Calculated properties

Within DFT (r2SCAN), WReOs2 [Cmcm] is found to have an average volume per atom of 14.6 A^3/atom. Within DFT (r2SCAN), Ca4Mg31Al6 [P321] is found to have a crystallographic density Dx of 1.91 g/cm^3, a signed distance to the hull of all other phases (positive above) of 35 meV per atom, a cohesive energy of 2.08 eV atom⁻¹ and a total DOS at the Fermi energy of 0.41 per eV per atom. Sr15SnW8O40 [P1] was studied in DFT (r2SCAN), where its calculated band gap including spin-orbit coupling equals 2.54 eV. CaLa2Ga [No. 123] was studied in DFT (r2SCAN), where its bulk modulus B equals 36 GPa. Within r2SCAN+rVV10, Ca3Pb3Bi6Te16 [No. 12] is found to have a crystallographic density Dx of 6.91 g/cm^3, a signed distance to the hull of all other phases (positive above) of 60 meV per atom and a cohesive energy of 3.15 eV atom⁻¹. Within DFT (r2SCAN), PrNiSiN [No. 129] is found to have a crystallographic density Dx of 6.75 g/cm^3, a signed distance to the hull of all other phases (positive above) of -49 meV per atom and a total DOS at the Fermi energy of 0.44 per eV per atom. Within r2SCAN+rVV10, Rb2Pt2In [Immm] is found to have a bulk modulus B of 49 GPa. a (101)-oriented Na8SrZnW2N8 surface [No. 1] was studied in DFT (r2SCAN) (remark: perhaps lowered by a distortion), where its surface energy σ equals 0.49 J/m^2. a (10-14)-oriented TlGa2(BO3)3 surface [No. 190] was studied in band alignment in G0W0 (on r2SCAN's bands), where its G0W0 ionization potential equals 9.32 eV and its electron affinity χ of the lowest-energy surface from G_0W_0 equals 4.93 eV. a (001)-oriented KBaTi4Si8O24 surface [No. 12] was studied in DFT (r2SCAN), where its surface energy σ equals 0.31 J/m^2. Within r2SCAN+rVV10, Mo3S8 [No. 156] is found to have a magnetic moment per atom of 0.00 μB per atom. Within hybrid DFT (HSE06), YInS2 [No. 194] is found to have a calculated smallest direct gap of 2.41 eV. Within the study of doping limits (r2SCAN, against HSE06's band edges), Mg2Au3NbO6 [C2/m] is found to have a p-type doping limit relative to the valence band maximum of -1.04 eV and a depth of the n-type pinning level below the bottom of the conduction band of 1.42 eV. Within r2SCAN+rVV10, Hg4CdSe5 [I-4m2] is found to have a crystallographic density Dx of 7.53 g/cm^3, a signed distance to the hull of all other phases (positive above) of 22 meV per atom and a cohesive energy of 2.11 eV atom⁻¹. Within DFT (r2SCAN), a (21-34)-oriented Ga3Al4SbAs6 surface [No. 146] is found to have a surface energy σ of 0.76 J/m^2. Rb2Li4VSbS8 [No. 111] was studied in r2SCAN+rVV10, where its average surface energy γ_avg of the Wulff particle equals 0.37 J/m^2, its flatness of the equilibrium crystal shape equals 1, its elongation of the equilibrium crystal shape equals 1.09, its sphericity Ψ of the equilibrium particle shape equals 0.94 and its formation energy of a 5 nm nanoparticle equals -1.074 eV atom⁻¹.